MoSe$_2$ (molybdenum selenide) (P$\bar{6}$m2), at 2 GPa by rev-vdW-DF2 -> onset of strong absorption (10 per μm) 1.704 eV, reflectance at 589 nm 47.37 %, refractive index at 589 nm 4.987, extinction coefficient at 589 nm 1.434, refractive index at 193 nm 1.358, extinction coefficient at 193 nm 2.092 [experiment: MoSe2 (2H, P63/mmc) at ambient pressure: refractive index 3.26 (at 400 nm, Kramers-Kronig reflectivity)]
MgCd$_3$SeTe$_3$ (P3m1), -1.2% biaxial strain in the (0001) plane by HSEsol -> onset of strong absorption (10 per μm) 2.955 eV, reflectance at 589 nm 21.66 %, refractive index at 589 nm 2.735, extinction coefficient at 589 nm 0.117, refractive index at 193 nm 1.801, extinction coefficient at 193 nm 2.167
YScAl2N4 (I-4m2) by r2SCANh -> onset of strong absorption (10 per μm) 3.509 eV, reflectance at 589 nm 21.01 %, refractive index at 589 nm 2.693, extinction coefficient at 589 nm 0.000, refractive index at 193 nm 2.588, extinction coefficient at 193 nm 1.063
InAlCl$_6$ (indium aluminum chloride) (C2), +1.5% uniaxial strain along [100] by rev-vdW-DF2 -> onset of strong absorption (10 per μm) 3.904 eV, reflectance at 589 nm 11.31 %, refractive index at 589 nm 2.014, extinction coefficient at 589 nm 0.000, refractive index at 193 nm 2.239, extinction coefficient at 193 nm 0.404
N (C222$_1$) by HSE06+D3 -> onset of strong absorption (10 per μm) 10.67 eV, reflectance at 589 nm 2.144 %, refractive index at 589 nm 1.343, extinction coefficient at 589 nm 0.000, refractive index at 193 nm 1.418, extinction coefficient at 193 nm 0.000 [experiment: N2 (solid): refractive index 1.22 (at 488 nm, 60 K)]
orthorhombic CsPbBr$_3$ by rSCAN -> onset of strong absorption (10 per μm) 4.157 eV, reflectance at 589 nm 12.61 %, refractive index at 589 nm 2.101, extinction coefficient at 589 nm 0.000, refractive index at 193 nm 1.206, extinction coefficient at 193 nm 1.487
NaO$_2$I (C2/c) by r2SCAN -> onset of strong absorption (10 per μm) 2.706 eV, reflectance at 589 nm 18.64 %, refractive index at 589 nm 2.494, extinction coefficient at 589 nm 0.231, refractive index at 193 nm 1.861, extinction coefficient at 193 nm 0.819
AlB$_2$P$_3$ (P6$_3$mc) by r2SCAN -> onset of strong absorption (10 per μm) 3.116 eV, reflectance at 589 nm 29.44 %, refractive index at 589 nm 3.368, refractive index at 193 nm 2.212, extinction coefficient at 193 nm 3.331
InGaN$_2$ (indium gallium nitride) (P$\bar{3}$m1) by PBEsol -> onset of strong absorption (10 per μm) 2.890 eV, reflectance at 589 nm 29.55 %, refractive index at 589 nm 3.367, extinction coefficient at 589 nm 0.215, refractive index at 193 nm 1.682, extinction coefficient at 193 nm 2.346
Ti$_4$Co$_3$IrP$_4$ (titanium cobalt iridium phosphide) (P$\bar{4}$3m), on the lattice of Ti4Co3IrAs4 by mBJ -> onset of strong absorption (10 per μm) 1.928 eV, reflectance at 589 nm 56.03 %, refractive index at 589 nm 6.638, extinction coefficient at 589 nm 1.428, refractive index at 193 nm 1.726, extinction coefficient at 193 nm 2.175
Ag2Bi2ZrO4Se2 (I4/mmm), +1.5% biaxial strain in the (001) plane by HSE06 -> onset of strong absorption (10 per μm) 2.314 eV, reflectance at 589 nm 32.63 %, refractive index at 589 nm 3.652, refractive index at 193 nm 1.864, extinction coefficient at 193 nm 1.843
KCO$_2$H (Cmcm), +2% biaxial strain in the (100) plane by r2SCANh (remark: doubtful: the result may owe much to the strain of another method's geometry) -> onset of strong absorption (10 per μm) 7.033 eV